Simulation summary

We ran EAM (force field) on CoPtPdNi in Pmmm (remark: without LO-TO splitting) and found that its top optical phonon is 258 cm-1.